Computed values

r2SCAN with a full core hole predicts that an O atom (neighbours Ga at 1.88 Å (which has 4 O), In at 2.14 Å (5 O), In at 2.19 Å (5 O)) in amorphous InGaZnO4 of low density (4.75 g/cm³) (defect-free, quenched sample 4, 1 eV broadening, energy scale calibrated to ZnO's measured peak) (remark: such values missed their lab check; a learned potential made the glass) has a photon energy at which the O K-edge absorption cross section first reaches 0.25 Mb of 531.62 eV, a center of gravity of the O K-edge absorption from 528 to 548 eV of 538.36 eV, an energy of the 1st of 5 peaks in the oxygen K-edge X-ray absorption spectrum of 534.1 eV, an energy of the 2nd of 5 maxima in the oxygen K-edge X-ray absorption spectrum of 536.5 eV, an E_peak (O K-edge absorption, peak 3 of 5) of 538.7 eV and an E_peak (O K-edge XAS, peak 4 of 5) of 540.9 eV.